Pd5Sr7 (C2/m) by r2SCAN meta-GGA -> B0 32 GPa
Mg14CuSrO16 (Pmmm) by r2SCAN+U -> cell volume per atom 9.9 Å3/atom
NaNdBr4 (P-1) by r2SCAN meta-GGA -> B0 18 GPa
Bi4Ba10O3 (I4/mmm) by the bands' velocities (r2SCAN, with PBEsol's spin-orbit correction) -> bare plasma frequency from the r2SCAN functional, after any correction for spin-orbit effects 1.92 eV
LaRb3F6 (P21/c) by r2SCAN meta-GGA -> density ρ 3.80 g/cm³, formation energy ΔEcp relative to the most competing phases 44 meV atom⁻¹, atomization energy per atom 4.65 eV per atom
TlSeS2 (P1) by r2SCAN+rVV10 -> elastic shear modulus 5 GPa, Young's modulus 14 GPa
BaLaCuTe3 (Pnma) by r2SCAN meta-GGA -> density ρ 5.88 g/cm³, formation energy ΔEcp relative to the most competing phases -18 meV atom⁻¹, atomization energy per atom 4.31 eV per atom
NiGeF6 (R-3) by r2SCAN meta-GGA (remark: without scattering by spins) -> lattice thermal conductivity along the a axis at room temperature from the Boltzmann transport equation with r2SCAN 8.17 W/m-K, r2SCAN lattice thermal conductivity κL in the b direction at room temperature from the phonon Boltzmann equation 8.17 W/m-K, lattice thermal conductivity κL in the c direction at room temperature from the phonon BTE with the r2SCAN functional 11.16 W/m-K, average LTC at room temperature excluding isotope scattering, from r2SCAN Boltzmann transport calculations 9.22 W/m-K, lattice contribution to the thermal conductivity at room temperature, maximized over direction (Boltzmann equation, r2SCAN functional) 11.16 W/m-K
Y8Ge5Sb (I-4) by r2SCAN meta-GGA -> cell volume per atom 25.3 Å3/atom
HgCd2S3 (Cc) by r2SCAN+rVV10 -> B0 63 GPa
SnPtZr (F-43m) by r2SCAN+rVV10 -> elastic shear modulus 72 GPa, Young's modulus 186 GPa
Ir3WTi4 (114) surface (I4/mmm) by r2SCAN meta-GGA -> surface energy per unit area 2.49 J/m²